According to r2SCAN, Bᵢ in Si₂CN₄ (#41) has a closest boron–nitrogen distance, charge state +3 of 1.45 angstrom, a closest boron–nitrogen distance, charge state +1 of 1.33 angstrom, a closest boron–nitrogen distance, charge state 0 of 1.35 angstrom, a closest boron–nitrogen distance, charge state -1 of 1.48 angstrom, a closest boron–nitrogen distance, charge state -2 of 1.49 angstrom and a closest boron–carbon distance, charge state -3 of 1.57 angstrom.
According to HSE06, Bᵢ in anosovite-type Ta₃N₅ has a closest boron–nitrogen distance, charge state +3 of 1.47 angstrom.
At the r2SCAN level, B_Al in ordered Sc₀.₁₂₅Al₀.₈₇₅N (#8) (an ordered alloy, on the 4b site with 4 N neighbours at a mean 1.89 Å) (remark: this charge state isn't settled) shows a closest boron–nitrogen distance, charge state +2 of 1.57 angstrom, an off-centre displacement of the B atom at charge +2 of 0.29 angstrom, a closest boron–nitrogen distance, charge state +1 of 1.50 angstrom and an off-centre displacement of the B atom at charge +1 of 0.51 angstrom.
According to DD-RSH-CAM, B_Al in ordered In₀.₁₂₅Al₀.₈₇₅N (#8) (an ordered alloy, on the 4b site with 4 N neighbours at a mean 1.89 Å) has a closest boron–nitrogen distance, charge state +4 of 1.44 angstrom, an off-centre displacement of the B atom at charge +4 of 0.56 angstrom, a closest boron–nitrogen distance, charge state +3 of 1.46 angstrom, an off-centre displacement of the B atom at charge +3 of 0.51 angstrom, a closest boron–nitrogen distance, charge state +1 of 1.50 angstrom and an off-centre displacement of the B atom at charge +1 of 0.57 angstrom.
At the r2SCAN level, Bᵢ in GaN shows a closest boron–nitrogen distance, charge state +3 of 1.51 angstrom, a closest boron–nitrogen distance, charge state +1 of 1.28 angstrom, a closest boron–nitrogen distance, charge state 0 of 1.32 angstrom and a closest boron–nitrogen distance, charge state -1 of 1.39 angstrom.
According to HSE06, Bᵢ in AlN has a closest boron–nitrogen distance, charge state +3 of 1.49 angstrom, a closest boron–nitrogen distance, charge state +2 of 1.59 angstrom, a closest boron–nitrogen distance, charge state +1 of 1.29 angstrom, a closest boron–nitrogen distance, charge state 0 of 1.35 angstrom, a closest boron–nitrogen distance, charge state -1 of 1.41 angstrom and a closest boron–nitrogen distance, charge state -2 of 1.46 angstrom.
According to DD-RSH-CAM, B on Al's site in YAl3N4 (Cm) (an ordered alloy, on the 2a site with 4 N neighbours at a mean 1.92 Å) (remark: this charge state isn't settled) has a closest boron–nitrogen distance, charge state +4 of 1.44 angstrom, an off-centre displacement of the B atom at charge +4 of 0.40 angstrom, a closest boron–nitrogen distance, charge state +3 of 1.46 angstrom, an off-centre displacement of the B atom at charge +3 of 0.35 angstrom, a closest boron–nitrogen distance, charge state +1 of 1.46 angstrom and an off-centre displacement of the B atom at charge +1 of 0.75 angstrom.
At the DD-RSH-CAM level, B_N in β-Si₃N₄ (#176) (on the 2c site with 3 Si neighbours at a mean 1.73 Å) shows a closest boron–nitrogen distance, charge state +2 of 1.58 angstrom, an off-centre displacement of the B atom at charge +2 of 0.87 angstrom, a closest boron–nitrogen distance, charge state +1 of 1.67 angstrom, an off-centre displacement of the B atom at charge +1 of 0.76 angstrom, a closest boron–nitrogen distance, charge state 0 of 1.76 angstrom and an off-centre displacement of the B atom at charge 0 of 0.66 angstrom.